CaPd7 [Fm-3m], neutral Pd vacancy (next to 2 Ca and 10 Pd), 32-atom cell, Pd-rich by optB88-vdW (remark: doubtful: it includes the strain energy of another functional's geometry) -> energy of formation 1.0 eV
B2 Ti2 V1 [P4/mbm, No. 127], neutral Ti_V defect, 30-atom cell, from the pure elements by SevenNet-l3i5 (machine-learned potential) -> energy of formation 0.5 eV